DFT results

With DFT-r2SCAN, we obtain for InAg2Ba6 (Immm) a fractional change in magnetic moment per fractional change in volume of 1.70 and a hydrostatic bulk modulus of 15.3 GPa.
With DFT-r2SCAN, we obtain for Zn2CoMn (I4/mmm) a fractional change in magnetic moment per fractional change in volume of 0.53 and a hydrostatic bulk modulus of 131 GPa.
Calculations on MnSi2 (manganese disilicide) (I4/mmm) with DFT-r2SCAN yield a fractional change in magnetic moment per fractional change in volume of 3.56 and a hydrostatic bulk modulus of 171 GPa.
With DFT-r2SCAN, we obtain for RuNi2Cr (Pmmn) a fractional change in magnetic moment per fractional change in volume of 3.10 and a hydrostatic bulk modulus of 202 GPa.
With DFT-r2SCAN, we obtain for Co2Pd6Cu (Fmmm) a fractional change in magnetic moment per fractional change in volume of 0.12 and a hydrostatic bulk modulus of 175 GPa.
Calculations on Ni2GdP2 (I4/mmm) with DFT-r2SCAN yield a fractional change in magnetic moment per fractional change in volume of 0.03 and a hydrostatic bulk modulus of 152 GPa.
Calculations on CuRhS2O8 (C2/m) with DFT-r2SCAN yield a fractional change in magnetic moment per fractional change in volume of -3.05 and a hydrostatic bulk modulus of 51.0 GPa.
With DFT-r2SCAN, we obtain for Ga6Fe6Zr (Immm) a fractional change in magnetic moment per fractional change in volume of 0.95 and a hydrostatic bulk modulus of 133 GPa.
With r2SCAN+U+rVV10, we obtain for CoAg2F5 (Pbam) a fractional change in magnetic moment per fractional change in volume of 0.00 and a hydrostatic bulk modulus of 79.3 GPa.
Calculations on Hf4MnN5 (I4/m) with DFT-r2SCAN yield a fractional change in magnetic moment per fractional change in volume of 0.29 and a hydrostatic bulk modulus of 258 GPa.
With DFT-r2SCAN, we obtain for Ca2La2N3 (C2/m) a fractional change in magnetic moment per fractional change in volume of -0.11 and a hydrostatic bulk modulus of 73.8 GPa.
With DFT-r2SCAN, we obtain for MgCa2Ge2 (P4/mbm) a fractional change in magnetic moment per fractional change in volume of 0.03 and a hydrostatic bulk modulus of 50.2 GPa.